Simulation summary

crystal & system & method & result \\
\hline
aqueous [Ti(C4H5O4)(OH)3(H2O)] & octahedral, singlet, ligand bound by 2 carboxyl O, protonated at carboxyl O; ligand, in any protonation state: succinate & B3LYP-D4/C-PCM with 12 explicit outer waters & mean bond length from Ti to the ligand's carboxyl O 2.204 Å; mean bond length from Ti to hydroxide 1.827 Å; mean bond length from Ti to water 2.187 Å; number of hydrogen bonds donated to the outer waters 6; number of hydrogen bonds accepted from the outer waters 8 \\
aqueous [Ti(C7H5O2)(OH)3(H2O)2] & octahedral, singlet, ligand bound by 1 carboxyl O; ligand, in any protonation state: benzoate & B3LYP-D4/C-PCM with 12 explicit outer waters & mean bond length from Ti to the ligand's carboxyl O 2.091 Å; mean bond length from Ti to hydroxide 1.836 Å; mean bond length from Ti to water 2.202 Å; number of hydrogen bonds donated to the outer waters 6; number of hydrogen bonds accepted from the outer waters 5 \\
aqueous [TiO(C3H2O4)(H2O)3] & octahedral, singlet, ligand bound by 2 carboxyl O; ligand, in any protonation state: malonate & B3LYP-D4/C-PCM with 12 explicit outer waters & mean bond length from Ti to the ligand's carboxyl O 1.992 Å; mean bond length from Ti to oxo 1.644 Å; mean bond length from Ti to water 2.243 Å; number of hydrogen bonds donated to the outer waters 6; number of hydrogen bonds accepted from the outer waters 6 \\
[TiO(C$_2$H$_4$NO$_2$)(OH)$_2$(H$_2$O)]⁻(aq) & octahedral, singlet, ligand bound by 1 amine N and 1 carboxyl O; ligand, in any protonation state: glycinate & B3LYP-D4/C-PCM with 12 explicit outer waters & mean bond length from Ti to the ligand's carboxyl O 2.074 Å; mean bond length from Ti to the ligand's amine N 2.273 Å; mean bond length from Ti to oxo 1.688 Å; mean bond length from Ti to hydroxide 1.914 Å; mean bond length from Ti to water 2.640 Å; number of hydrogen bonds donated to the outer waters 6 \\